DFT results

Sn₃SeTe₂ in I4/mmm, at 3 GPa
functional: DFT-HSE06
calculated band gap: 0.00 eV

La₂Ni₂Au in Cmmm, -2.4% biaxial strain in the (001) plane, other dimensions held
functional: GAM
calculated band gap: 0.00 eV

Li₂In₂Te₃S in C2
functional: evGW0@PBEsol
calculated band gap: 2.51 eV

hexachlorobenzene (C₆Cl₆)
functional: r2SCAN+D4
calculated band gap: 3.67 eV

WVS₄ in Cmm2, on the lattice of WMoS4
functional: r2SCAN+D3(BJ)
calculated band gap: 0.00 eV

GeGaBiSe in P3m1, on the lattice of GeGaSbSe
functional: BLYP+D3
remark: doubtful: it relaxed to a cell whose proportions differ from the given one's by over 8%
calculated band gap: 0.40 eV

Rh2CoPtAl4 in R-3m, +2% biaxial strain in the (0001) plane
functional: DFT-HSE06
calculated band gap: 0.00 eV

La2Pt3Hg3 in Amm2, -0.8% biaxial strain in the (001) plane
functional: DFT (LDA)
calculated band gap: 0.00 eV